Calculated properties

## Ag2Pt3Pd3 (C2/m, #12)
r2SCAN+D3(BJ)-ATM results
ΔHf: -0.1 eV per atom

## ε-InAu3, under 6 GPa pressure
DFT-r2SCAN results
density of states N(E) averaged over approximately EF ± 0.2 eV: 0.282 states/eV per atom

## HgZnAu2Cs2Te4 (C222, #21)
TASK results
me*: 0.41 m_e

## In2Zn2Ag2Se5S (P1, #1)
r2SCANh results
cell volume per atom: 25 A^3/atom

## Hg3La2Sr (P4/mmm, #123)
DFT-PBEsol results
density of states N(E) averaged over approximately EF ± 0.2 eV: 0.999 states/eV per atom

## ScLaCa2 (P4mm, #99)
DFT-PBEsol results
remark: doubtful
basal-plane ρe-ph at 300 K: 82.84 μΩ-cm
phonon-limited resistivity along the c axis at 300 K: 88.03 μΩ-cm
electron-phonon mass enhancement parameter λ: 0.248
electronic mean free path at T = 300 K: 4.055 nm

## ZnBaGeSi2 (I-4m2, #119)
DFT-PBEsol results
cell volume per atom: 21 A^3/atom

## Ga4In3P6As (R3m, #160)
MACE-MPA-0+D3(BJ) (machine-learned potential) results
softest optical mode frequency at q = 0 (negative if unstable): 32.13 cm-1

## VTa3C2Si2 (Pm, #6)
DFT-PBEsol results
ρ(300 K): 29 μΩ-cm

## BaZn2SiSn (I4mm)
r2SCAN+SOC results
density of states N(E) averaged over approximately EF ± 0.2 eV: 0.206 states/eV per atom

## PtMgP (P-6m2, #187)
DFT-PBEsol results
softest optical mode frequency at q = 0 (negative if unstable): 155.2 cm-1

## Lu4SiGe3O14 (R-3m, #166)
DFT-r2SCAN results
cell volume per atom: 10 A^3/atom